CsAgSiTe3 (C2/m)
functional: r²SCAN+rVV10
ρ$_{calc}$: 4.90 g/cc
formation energy ΔE$_{cp}$ relative to the most competing phases: 50 meV/atom
cohesive energy: 3.15 eV/atom